Simulation summary

PBEsol gives a (001) slab of Li2AgSn2 (about 10 Å thick (on the ordered crystal's own axes), with Zn for the outermost Li) a calculated band gap of 0.00 eV.